Calculated properties

calcium manganese tungsten oxide (CaMnWO6) (No. 149) / PBEsol+SOC / total magnetic moment per atom 0.33 μ_B/atom
Fe (iron) (No. 225), ↑↑↓↓ spin order / MS-B86bl / total magnetic moment per atom 0.00 μ_B/atom; vs measured: Fe (Im-3m): saturation moment per atom 2.22 μB (from saturation magnetisation)
NbCo2 intermetallic (No. 194) / HSE06 / total magnetic moment per atom 1.60 μ_B/atom
barium iron tin oxide (Ba3Fe2SnO9) (No. 164) / HSE06 / total magnetic moment per atom 0.53 μ_B/atom
cobalt indium lead oxide (CoIn2PbO6) (No. 146) / HSE06 / total magnetic moment per atom 0.30 μ_B/atom
RuIrCo intermetallic (No. 25) / r2SCAN-L / total magnetic moment per atom 0.54 μ_B/atom
LaMnSbO6 (P312) / AM05 / total magnetic moment per atom 0.33 μ_B/atom
RhCoAl2 (Pm-3m) / r2SCAN / total magnetic moment per atom 0.08 μ_B/atom
MnZn3S2Te2 (No. 166) / r2SCAN / total magnetic moment per atom 0.63 μ_B/atom
Sr2IrO4 (P4/mmm), -1% biaxial strain in the (100) plane / HSE06 / total magnetic moment per atom 0.00 μ_B/atom; vs measured: unstrained Sr2IrO4 (I41/acd): saturation moment per atom 0.02 μB (weak ferromagnetic moment from spin canting, approximate)
V3Nb3Ge2Si (No. 189), under 20 GPa pressure / r2SCAN / total magnetic moment per atom 0.40 μ_B/atom
WCo4Rh4 intermetallic (No. 8), +1% equibiaxial strain in (100) / HSE06 / total magnetic moment per atom 1.02 μ_B/atom
Hf3FeIr2 intermetallic (No. 123) / PBEsol / total magnetic moment per atom 0.13 μ_B/atom
tungsten vanadium tin sulfide (W2VSnS8) (No. 44), -2.25% equibiaxial strain in (010) / BEEF-vdW / total magnetic moment per atom 0.11 μ_B/atom
Hf6TiMnPd4 intermetallic (No. 107), applied [110]–[001] shear of +4.5% / PBEsol (remark: not the ground state) / total magnetic moment per atom 0.21 μ_B/atom
VS (vanadium monosulfide) (No. 186) / vdW-DF-cx / total magnetic moment per atom 1.46 μ_B/atom
Ti2CrMo (P4/mmm), on the lattice of V2CrMo / PBEsol / total magnetic moment per atom 0.25 μ_B/atom
molybdenum titanium sulfide (Mo2TiS6) (No. 162), lattice fixed to that of Hf2TiS6 / HSEsol / total magnetic moment per atom 0.10 μ_B/atom
vanadium gold arsenide (VAu5As) (No. 123) / r2SCAN (remark: not the ground state) / total magnetic moment per atom 0.42 μ_B/atom
Ti8Co7Ir intermetallic (No. 139), under 16 GPa pressure / PBEsol / total magnetic moment per atom 0.20 μ_B/atom
Ru2IrCo3Ni2 (Pmmm) / OFR2 / total magnetic moment per atom 0.77 μ_B/atom
Co2Ir3Al4 (Pmmm), spins parallel / PBEsol / total magnetic moment per atom 0.41 μ_B/atom
Co2CuAl intermetallic (No. 123) / PBEsol / total magnetic moment per atom 0.31 μ_B/atom
Fe4PtPd intermetallic (No. 216), parallel spins / r2SCAN / total magnetic moment per atom 1.95 μ_B/atom